DFT results

When TaW₃C₂ (P6₃/mmc, #194) (under 12 GPa) is calculated with GGA-PBEsol, the volume is 12.3 Å³/atom.
When Hf2NP (R-3m) is calculated with PET-OMat-S (machine-learned potential), the volume is 14.7 Å³/atom.